* In2ScY5O2 (Amm2): MACE-MPA-0 (machine-learned potential) (remark: without LO-TO splitting) highest zone-center phonon 261 cm-1
* CaAgBi2 (P4/nmm): PET-MAD-S 1.6 (machine-learned potential) (remark: without LO-TO splitting) highest zone-center phonon 157 cm-1
* Co4Ag (I4/m), (001) in-plane biaxial strain of -1.5%: DFT-r2SCAN computed band gap 0.00 eV
* A-La2O3, sheared by +1.2% between the [0001] and [1-100] axes: WC energy relative to the unstrained cell 0.542 meV/atom, shear stress 0.883 GPa
* VTaZr2Ge2 (Immm): MACE-MPA-0 (machine-learned potential) formation energy -0.65 eV/atom
* ordered GeS0.5Se0.5 (Pmn21): DFT (LDA) (remark: doubtful: it relaxed to a cell whose proportions differ from the given one's by over 8%) electron effective mass 0.20 m_e
* Ga2Mn2Si (P-3m1), non-spin-polarized: DFT-r2SCAN (remark: doubtful: it includes the strain energy of another functional's geometry) energy relative to the ferromagnetic start 617.0 meV per Mn atom
* InLi3 (I4/mmm), in the unit cell of Pd3In: HSE12s elastic constant C44 43.03 GPa